DFT results

When a F-on-O substitution (FO) in monoclinic Bi2O2Se3Sr2 [C2/m] is calculated with HSE06, the ε(+1/-1) − E_v is 1.43 eV and the E_c − ε(+1/-1) is 0.26 eV.

When an In–As defect pair (InGa–AsN) in wurtzite GaN [P63mc] is calculated with HSE06, the E_b (Fermi energy at the valence band edge, positive means attraction) is -0.15 eV, the E_b (Fermi energy at mid-gap, positive means attraction) is -0.24 eV, the E_b (Fermi energy at the conduction band edge, positive means attraction) is -0.24 eV and the E_b (neutral pair from neutral constituents, positive means attraction) is -0.24 eV.